We ran PBEsol on r2SCAN+rVV10 geometries on Al in place of Hf paired with a vacancy of O at the 180° domain wall on (110) in polar orthorhombic (Pca21) HfO2 (with the tetragonal pattern reversed and the polar layers in register, charge +1, defect at (0, 0, 0) and (0.25, -0.25, 0.25) of the non-polar parent's cell, 3-fold O site, one defect per 73 Å² of wall, wall moving with oxygen crossing the cation plane) (remark: not checked against measurements; depends on the cell's width) and found that its pristine-wall migration barrier for the same area of wall is 0.276 eV. We ran LDA on r2SCAN+rVV10 geometries on Mg in place of Ga at the 180° domain wall on (10-10) in wurtzite GaN (the zigzag inversion boundary IDB*, charge -1, one defect per 99 Å² of wall, wall moving held flat) (remark: not checked against measurements) and found that its pristine-wall migration barrier for the same area of wall is 3.459 eV. We ran LDA on r2SCAN+rVV10 geometries on polar orthorhombic Pca2₁ Hf₀.₅Zr₀.₅O₂ with Si on an Hf site paired with a vacant O site at the 180° domain wall on (010) (with tetragonal displacements inverted across the wall and no slip of the polar layers, giving local Pbca order, alternating cation planes normal to c, defect associate of charge 0 occupying (0, 0, 0) and (0.25, -0.25, -0.25) in reduced coordinates of the nonpolar parent, 3-fold oxygen site, 53 Å² of wall per associate, wall motion taking oxygen across the cation plane) (remark: not checked against measurements) and found that its pristine-wall migration barrier for the same area of wall is 0.766 eV. We ran r2SCAN+rVV10 on N in place of O at the 180° domain wall on (010) in polar orthorhombic (Pca21) HfO2 (with the tetragonal pattern kept and the polar layers in register, charge -1, defect at (0.25, 0.75, 0.25) of the non-polar parent's cell, 3-fold O site, one defect per 106 Å² of wall, wall moving with oxygen staying in its cation tetrahedron) (remark: not checked against measurements) and found that its pristine-wall migration barrier for the same area of wall is 0.523 eV.